DFT results

Within DFT-PBEsol, orthorhombic Zn<sub>5</sub>MnHf<sub>6</sub> (space group #71) is found to have a bulk modulus B<sub>0</sub> of 134 GPa.
Fe substituting for Ir in ZrIrCoZn (space group F-43m) (1 in 8) was studied in r2SCAN+rVV10 (remark: doubtful: a missing or small moment may come from starting with too little spin, or none), where its average DOS within approximately ±0.4 eV of the Fermi level equals 0.308 states/eV per atom.
Within DFT-PBEsol, a neutral vacancy on the gallium sublattice (next to 1 In and 3 Te) in a sheet of Ga<sub>3</sub>In<sub>3</sub>STe<sub>5</sub> (60-atom simulation cell) is found to have a net spin magnetization integrated over the cell of 1 μ_B and a maximum spin magnetic moment on a single atom of 0.203 μ_B.
The (11-20) face of trigonal Ga<sub>4</sub>NP<sub>3</sub> (space group #156) (7.4 Å thick) was studied in DFT-PBEsol, where its E<sub>vac</sub> − E<sub>CBM</sub> equals 4.03 eV.